Simulation summary

HSE06 hybrid DFT gives a substitutional Mg impurity at the Al site next to a substitutional Mg impurity at the Al site in wurtzite AlN (P6<sub>3</sub>mc) (charge -1, spin 1/2, about Cs symmetry, nucleus: N with 2 Al at 1.86 Å and 2 Mg at 2.07 to 2.14 Å, with the most spin) an isotropic part of the nitrogen-14 hyperfine tensor of 15.7 MHz, a ¹⁴N dipolar HFCC A<sub>dip</sub> (A∥ = A<sub>iso</sub> + 2A_dip) of 33.1 MHz, a ¹⁴N NQCC of 5.79 MHz, an EFG asymmetry parameter η of 0.16, a Voronoi spin population of the atom of 0.712 electrons and an atomic s spin population ρ<sub>s</sub> (PAW sphere) of 0.015 electrons. PBEsol on HSE06 geometries gives a missing B atom next to a substitutional Si impurity at the B site in hexagonal BN (at the measured lattice, charge -1, spin 1/2, about C1 symmetry, nucleus: N with 2 B at 1.40 Å, with the most spin) an isotropic part of the nitrogen-14 hyperfine tensor of 81.1 MHz, a ¹⁴N dipolar HFCC A<sub>dip</sub> (A∥ = A<sub>iso</sub> + 2A_dip) of 25.4 MHz, a ¹⁴N NQCC of 1.32 MHz and a Voronoi spin population of the atom of 0.524 electrons. DD-PBE0 on HSE06 geometries gives a missing N atom next to a substitutional Mn impurity at the Ga site in wurtzite GaN (P6<sub>3</sub>mc) (charge +3, spin 2, about Cs symmetry, nucleus: N with 1 Mn at 1.88 Å and 3 Ga at 1.93 to 1.99 Å, 1.88 Å from the atom with the most spin, mean of 2 alike) an isotropic part of the nitrogen-14 hyperfine tensor of 0.36 MHz, a ¹⁴N dipolar HFCC A<sub>dip</sub> (A∥ = A<sub>iso</sub> + 2A_dip) of -1.24 MHz, a ¹⁴N NQCC of -1.15 MHz and a Voronoi spin population of the atom of 0.026 electrons.